Simulation summary

We ran r2SCAN+rVV10 on the band of the bend of OH bonded to Si (the highest in wavenumber of 6 such; one mode per cell) at the reacting site before the step Si-O-H* + HfCl4 → Si-O-HfCl3* + HCl (earlier: SiCl4 binds at O-H and loses Cl as HCl, then H2O replaces the grafted group's Cl with OH, releasing HCl (three times)) on OH-terminated α-cristobalite SiO2(101) with 4.9 single Si-OH groups per nm² (1.6 nm² cell) (remark: such values missed their lab check in r2SCAN+rVV10) and found that its harmonic wavenumber is 1236 1/cm. When boron replacing gallium neighboring beryllium replacing gallium in wurtzite gallium mononitride (charge 0, Cs symmetry, local vibrational mode: the highest of 11, shared by the defect's Be and B) is calculated with RPBE at r2SCAN's lattice, the harmonic wavenumber is 809 1/cm. We ran HSE06 at r2SCAN's lattice on silicon replacing zirconium neighboring a zirconium monovacancy in monoclinic zirconium(IV) oxide (charge -4, C1 symmetry, local vibrational mode: the 3rd highest of 3, mainly a stretch of O-Si) (remark: its lab check passed, but had no case like this) and found that its harmonic wavenumber is 880 1/cm. When the band of the antisymmetric N-C stretch of CH bonded to two C and N (mixed with the rock of CH3 bonded to C; one mode per cell) at the reacting site after the step SiH3(NiPr2) → SiH3* + NiPr2* on bare Ru(0001) (1.0 nm² cell) is calculated with r2SCAN+rVV10 (remark: such values missed their lab check in r2SCAN+rVV10; the product may have lower forms), the harmonic wavenumber is 967 1/cm and the harmonic vibrational frequency upon H-to-D isotopic substitution is 793 1/cm. When the band of the symmetric Mo-C stretch of CH3 bonded to three Mo (one mode per cell) at the reacting site after the step OMe* → O* + CH3* (earlier: OMe is adsorbed alone) on Mo(110) with no preadsorbed species (1.1 nm² cell) is calculated with r2SCAN+rVV10 (remark: such values missed their lab check in r2SCAN+rVV10; the product may have lower forms), the harmonic wavenumber is 417 1/cm. When Ta on Hf's site next to interstitial H in HfO2 [Pca21] (charge 0, C1 symmetry, local vibrational mode: the 3rd highest of 3) is calculated with HSE06 at r2SCAN's lattice, the harmonic wavenumber is 1218 1/cm. When Al on Sc's site next to a vacancy of Sc in cubic Sc2O3 [Ia-3] (charge 0, C1 symmetry, local vibrational mode: the highest of 2 found about its light atoms, mainly a stretch of O-O) is calculated with HSE06 at r2SCAN's lattice (remark: its lab check passed, but had no case like this), the harmonic wavenumber is 1293 1/cm. When magnesium replacing indium neighboring a phosphorus antisite on the indium site in cubic indium monophosphide [F-43m] (charge 0, C1 symmetry, local vibrational mode: the 5th highest of 12 found about its light atoms, mostly of atoms other than the defect's P and Mg, in a phonon gap) is calculated with r2SCAN (remark: its lab check passed, but had no case like this; further local modes may be missing), the harmonic wavenumber is 274 1/cm and the harmonic wavenumber ν̃ of the ²⁶Mg-labelled defect (²⁶Mg replacing ²⁴Mg) is 274 1/cm. When the band of the O-H stretch of hydrogen-bonded OH bonded to two Al (2 modes per cell) at the reacting site before the step O-H* + (O)2HfCl2* → (O)3HfCl* + HCl (earlier: HfCl4 binds at O-H and loses Cl as HCl, then the grafted group loses Cl as HCl to another O-H) on hydroxylated α-Al2O3(0001) surface with 15.3 bridging OH groups per nm² (1.4 nm² cell) is calculated with PBEsol (remark: such values missed their lab check in r2SCAN+rVV10), the intensity-weighted ⟨ν̃_harm⟩ is 3416 1/cm. We ran r2SCAN+rVV10 on the band of the symmetric C-H stretch of CH3 bonded to Al and Ir (one mode per cell) at the reacting site before the step Cl* + AlMe2* → AlMe2Cl (earlier: AlMe2Cl monomer dissociates at its bond to Cl) on bare Ir(111) (1.0 nm² cell) (remark: such values missed their lab check in r2SCAN+rVV10) and found that its harmonic wavenumber is 2943 1/cm, its anharmonic vibrational frequency in the Morse approximation is 2811 1/cm and its harmonic vibrational frequency upon H-to-D isotopic substitution is 2114 1/cm. We ran HSE06 on nitrogen replacing sulfur neighboring a sulfur monovacancy in 2H-moly disulfide (2H polytype, at the measured lattice, charge -1, C3v symmetry, local vibrational mode: the highest of 2, 2-fold degenerate) and found that its harmonic wavenumber is 653 1/cm. When a phosphorus antisite on the gallium site in zinc-blende gallium monophosphide [F-43m] (charge +1, Td symmetry, local vibrational mode: the highest of 2, mostly of atoms other than the defect's P, in a phonon gap) is calculated with r2SCAN (remark: its lab check passed, but had no case like this; the cell may be too small), the harmonic wavenumber is 291 1/cm and the harmonic frequency calculated in the 64-atom host supercell with one k-point is 278 1/cm. We ran PBEsol at r2SCAN's lattice on aluminum replacing titanium neighboring a hydrogen interstitial in tetragonal strontium titanium trioxide (charge 0, C1 but nearly Cs symmetry, local vibrational mode: the 2nd highest of 3, a bend or wag of H across its bond to O) (remark: the perfect host has unstable modes in r2SCAN) and found that its harmonic wavenumber is 997 1/cm. When vanadium replacing silicon neighboring a hydrogen interstitial in 4H-carborundum (4H polytype, charge -1, nearly C3v symmetry, local vibrational mode: the 2nd highest of 3) is calculated with HSE06 at r2SCAN's lattice, the harmonic wavenumber is 1248 1/cm. When the band of the umbrella of CH3 bonded to N (mixed with the antisymmetric deformation of CH3 bonded to N; 6 modes per cell) at the reacting site after the step HfCp(NMe2)3 → Hf(C5H5)(NMe2)2* + NMe2* on clean p(2×2)-reconstructed Si(100) surface with asymmetric dimers (1.2 nm² cell) is calculated with r2SCAN+rVV10 (remark: the product may have lower forms), the intensity-weighted ⟨ν̃_harm⟩ is 1415 1/cm and the harmonic vibrational frequency upon H-to-D isotopic substitution is 1056 1/cm. When the band of the O-H stretch of weakly hydrogen-bonded OH bonded to two Zn (one mode per cell) at the reacting site after the step O-H* + SiH3(NiPr2) → O-SiH3* + HNiPr2 on amorphous InGaZnO4 with 6.9 OH per nm² (1.2 nm² cell) is calculated with r2SCAN+rVV10 (remark: such values missed their lab check in r2SCAN+rVV10; one small patch, and a learned potential made the glass; the product may have lower forms), the harmonic wavenumber is 3692 1/cm and the harmonic vibrational frequency upon H-to-D isotopic substitution is 2688 1/cm. We ran RPBE on chlorine replacing selenium neighboring oxygen replacing selenium in 2H-tungsten(IV) selenide (2H polytype, at the measured lattice, charge +1, C3v symmetry, local vibrational mode: the 2nd highest of 4, 2-fold degenerate) and found that its harmonic wavenumber is 487 1/cm. We ran r2SCAN+rVV10 on the band of the symmetric Mo-O stretch of O bonded to In and Mo (one mode per cell) at the reacting site after the step MoO2Cl2 → MoO2Cl* + Cl* on clean bixbyite-type In2O3(111) surface (1.8 nm² cell) (remark: such values missed their lab check in r2SCAN+rVV10; other bonds also changed, which the equation doesn't show; noisy force constants; the product may have lower forms) and found that its harmonic wavenumber is 944 1/cm. We ran r2SCAN+rVV10 on a gain peak (mostly the scissor of NH2 bonded to Si) in the infrared difference spectrum (after less before, reacting groups only, field normal to the surface, 20 cm-1 line width) of the step N-H* + Hf(NMe2)4 → N-Hf(NMe2)3* + HNMe2 on β-Si3N4(10-10) surface terminated with 4.5 NH2 and 4.5 NH per nm² (1.3 nm² cell) (remark: such values missed their lab check in r2SCAN+rVV10; the product may have lower forms) and found that its harmonic wavenumber is 1560 1/cm. We ran r2SCAN+rVV10 on a gain peak (mostly the rock of CH3 bonded to N; the lower in wavenumber of 2 such) in the infrared difference spectrum (after less before, reacting groups only, field normal to the surface, 20 cm-1 line width) of the step Ge-H* + Hf(NMe2)4 → Ge-Hf(NMe2)3* + HNMe2 on Ge(111), with one H on each top Ge atom (1.2 nm² cell) (remark: the product may have lower forms) and found that its harmonic wavenumber is 1147 1/cm.